{"compound": "amorphous InGaZnO4 (cooled at 3 K/ps)", "system": "O atom (bonded to 1 In and 2 Ga at 1.82 to 2.23 Å), defect-free, quenched sample 4", "method": "r2SCAN", "remark": "such values missed their lab check; a learned potential made the glass", "C_Q(¹⁷O) [MHz]": 5.38, "electric field gradient asymmetry parameter": 0.38}